First-principles data

At the rVV10 level, a 2D sheet of TiTe2 (P63mc) (4-layer slab) shows a density of states within about 0.2 eV of the Fermi level of 0.519 states/eV per atom.
At the PBEsol level, a (110)-oriented surface of Ir2CoPt (P4mm) (film thickness 7.6 Å) shows a density of states within about 0.2 eV of the Fermi level of 1.530 states/eV per atom, a spin polarisation near the Fermi level of -11.76 % and a largest spin moment on one atom of 1.685 μB.
At the r²SCAN level, a (11-20)-oriented surface of SrNiCuSi (P-6m2) (film thickness 10.1 Å) shows a density of states within about 0.2 eV of the Fermi level of 0.581 states/eV per atom.
According to LDA, a (100)-oriented surface of SrPdAgSi2 (I-4m2) (film thickness 4.3 Å) has a density of states within about 0.2 eV of the Fermi level of 0.448 states/eV per atom.